Computed values

[HSE06 ΔSCF on r2SCAN geometries] Si2N2O (Cmc2_1), F_{O}–F_{O}, charge 0, atom: F with 2 Si at 1.76 to 1.81 Å, part of the defect (remark: such values missed their lab check, which had only other elements): F 1s core-level shift with respect to F_O in the +1 charge state = -0.76 eV
[DFT-r2SCAN] interstitial N at the coincidence interface of B20 CoSi(001) with N-terminated TiN(111), areal solute density 1/1.15 nm⁻², commensurate 6:15 surface cells, θ = 0°, ε(TiN) = 1.5%, -2.4% (remark: this method missed its lab check; an idealized interface, with no sites tried inside the TiN; may not be fully relaxed; the host has moments that may be an artifact; the interface was relaxed in a higher electronic state): change in ideal work of separation per segregant atom, Rice-Wang thermodynamic model, segregant on the TiN fracture surface (negative if embrittling) = 0.88 eV, solute-induced change in the work of separation per unit area, with the solute left on the TiN fracture surface = 0.12 J/m^2
[r2SCAN-D4//ωB97X-D3(BJ)] the gas-phase ion-pair formation e⁻ + NbCl5(OH2) → NbCl4(OH2)⁺ + Cl⁻ + e⁻ (remark: not checked against measurements): thermochemical onset at 0 K = 6.81 eV
[scalar-relativistic LDA] Be + W system (two neutral atoms in free space), collision treated classically, repulsive wall only, lowest state found, as a function of relative translational energy (remark: not checked against measurements): transport cross-section σtr at E = 100 eV = 2.31 Å², transport cross-section σtr at E = 300 eV = 1.31 Å², transport cross-section σtr at E = 1000 eV = 0.619 Å², transport cross-section σtr at E = 3000 eV = 0.274 Å²
[DFT-r2SCAN] amorphous In-Ga-Zn-O (In:Ga:Zn = 10:1:1), O atom (neighbours In at 2.05 Å (which has 3 O), In at 2.08 Å (6 O), In at 2.15 Å (5 O); 4.97 Å from the defect) at an O vacancy holding one H (charge 0; as H on metal; the missing O was bonded to 3 In; nearest metals In at 2.1 Å, In at 2.1 Å, In at 3.1 Å, In at 3.7 Å and Ga at 3.7 Å) (remark: not checked against measurements; a learned potential made the glass; it may ionize in a larger cell; this form is never the stable one in HSE06): oxygen-17 isotropic hyperfine coupling (HFC) = -60.7 MHz, ¹⁷O HFC tensor principal value of least magnitude = -53.7 MHz, ¹⁷O hyperfine tensor eigenvalue of second-largest magnitude = -53.9 MHz, largest-magnitude principal component of the oxygen-17 hyperfine interaction = -74.5 MHz
[optB88-vdW//r2SCAN+rVV10] a-HfO2 (6.7 OH/nm²), reaction [C5H7O2]* + HfCp2Me2 → Me* + [C5H7O2]Hf(C5H5)2Me* (HfCp2Me2 = bis(cyclopentadienyl)dimethylhafnium) at a full inhibitor layer of acetylacetone (enol) (bound by Hacac + OH* → C5H7O2* + H2O; 3.3 per nm²), less one molecule per cell,, lateral cell area: 1.19 nm² (remark: not checked against measurements; a product has no bond to the surface, and might desorb; one patch of a glass that a learned potential made): reaction energy from the separated reactants to the adsorbed products = -0.18 eV
[RPBE] Pd2Si (P-62m), Pd_Si-V_Si pair (remark: not checked against measurements; the crystal distorts easily, so it may depend on the cell): binding energy (Si vacancy and Pd on Si's site, energy released on pairing) = 0.03 eV
[transition-state theory on HSE06-D3(BJ)//r2SCAN+rVV10] hydroxylated (0001) surface of α-quartz SiO2 with 9.7 geminal Si-OH groups per nm², etch step (*O)2SiF2 + HBr(g) → (*O)SiBrF2 + *OH (HBr breaking the Si-O back bond), periodic slab with a lateral area of 1.44 nm² (remark: r2SCAN+rVV10 missed its lab check on barriers): common logarithm of the rate in s⁻¹ per empty site for crossing the barrier from the gas at 1 Torr and 25 °C = -21.5, common logarithm of the rate in s⁻¹ per empty site for crossing the barrier from the gas at 1 Torr and 250 °C = -11.6, common logarithm of the rate in s⁻¹ per empty site for crossing the barrier from the gas at 1 Torr and 600 °C = -6.2, log10 k (k in s⁻¹, reaction from the adsorbed state, 25 °C) = -19.6, log10 k (k in s⁻¹, reaction from the adsorbed state, 250 °C) = -6.2, log10 k (k in s⁻¹, reaction from the adsorbed state, 600 °C) = 0.9
[HSE06 ΔSCF] SiO2/Si0.75Ge0.25(001) strained to Si, Si atom (bonded to 2 O at 1.63 to 1.83 Å and 2 Si at 2.36 to 2.37 Å; 2.4 Å from the defect's centre; 0.7 Å into the Si0.75Ge0.25 from the interface) at interstitial H (charge +1; 1.0 Å into the amorphous SiO2 from the interface) in a stack (remark: atoms' shifts narrowly missed their lab check; one small model of the interface; the alloy is an ordered stand-in; the frozen core made Si's shifts 12% too large in test molecules): Si 2p core-level shift relative to the mean binding energy inside defect-free Si0.75Ge0.25 = 2.95 eV
[rev-vdW-DF2] CH2CHCH2 dissociation into CH2CH and CH2 on the Si-terminated (011) surface of PtSi (lattice axes b < a < c): C–C separation in the transition state of the bond undergoing scission = 2.19 Å, imaginary frequency of the transition state (magnitude, rigid slab) = 458 1/cm, transition-state net Bader charge of the adsorbate = -1.25 e, zero-point vibrational energy correction to the forward reaction barrier = -0.12 eV
[DD-RSH-CAM] quartz-type GeO2, Mg_{Ge} (remark: the carriers may be the host's own; a charge may not be stable; the host's gap may be too wide): trap level Et − Ev (+4/+3) = 2.06 eV, trap depth Ec − Et (+4/+3) = 6.61 eV
[RPBE//rev-vdW-DF2] reaction TiCl4(g) + 1/2 [AlCl3]2(g) + 7/2 H2(g) → TiAl(s) + 7 HCl(g) (remark: this method missed its lab check, putting depositions too far uphill): ΔEel for the reaction = 7.21 eV, reaction free energy at 200 °C with each gas at 1 bar = 5.80 eV, reaction free energy at 300 °C with each gas at 1 bar = 5.50 eV, reaction free energy at 400 °C with each gas at 1 bar = 5.21 eV
[binary-encounter-Bethe (BEB) theory on Hartree-Fock orbitals with an ωB97M-V threshold] gaseous FeCl2(CO)4, name: tetracarbonyldichloroiron (remark: not checked against measurements; Hartree-Fock's electronic state may differ from DFT's): total ionisation cross section σ_ion for 70 eV electrons = 20.1 Å², total ionisation cross section σ_ion for 100 eV electrons = 20.1 Å², total ionisation cross section σ_ion for 200 eV electrons = 16.8 Å², total ionisation cross section σ_ion for 500 eV electrons = 10.3 Å², total ionisation cross section σ_ion for 1000 eV electrons = 6.42 Å²
[r2SCAN with semicore states] amorphous-phase In2O3, In atom (bonded to 5 O at 2.07 to 2.33 Å), defect-free quenched configuration #1 (remark: such values missed their lab check, which had only other elements; a learned potential made the glass): quadrupole coupling constant C_Q of ¹¹⁵In = -272 MHz
[r2SCAN+rVV10] coherent Hf/ZrN(100) film-substrate system, with Hf strained to the bare substrate (remark: this method missed its lab check on wetting): energy change per atom on transferring metal from its unstrained bulk to monolayer 1 (negative when it wets) = 0.22 eV, layer 2 addition energy per atom, relative to the equilibrium bulk metal = -0.18 eV, layer 3 addition energy per atom, relative to the equilibrium bulk metal = 0.14 eV, difference in surface energy between the 1 ML-covered and clean substrate, film atoms referenced to the bulk metal = 0.34 J/m^2, cohesive energy per atom of the first monolayer on the substrate, including film–substrate bonding, vs. free atoms (positive = bound) = 6.47 eV
[a collision-limit estimate on ωB97M(2)//PBE0-D3(BJ)] the gas-phase reaction GeMe3(NEtMe) → GeMe3 + NEtMe (remark: not checked against measurements): log10 of an upper bound on the high-pressure rate constant in s⁻¹ at 200 °C = -15.7, log10 of an upper bound on the high-pressure rate constant in s⁻¹ at 300 °C = -9.5, log10 of an upper bound on the high-pressure rate constant in s⁻¹ at 400 °C = -5.2